hexagonal Dy₃WO₆(BO₃) [#173] was studied in DFT-r2SCAN (remark: signs depend on the cell's orientation), where its ions' part of the Pockels coefficient (r33) equals 1.46 pm/V, its ions' part of the Pockels coefficient (r13) equals 0.24 pm/V, its ions' part of the Pockels coefficient (r41) equals -0.13 pm/V and its ions' part of the Pockels coefficient (r51) equals -0.05 pm/V.
Within r²SCAN+rVV10, orthorhombic CsTbZnSe₃ [#63] (at 300 K) is found to have a median free path (heat carriers) of 15 nm, a median speed (heat carriers) of 1.5 km/s and a median lifetime (heat carriers) of 11 ps.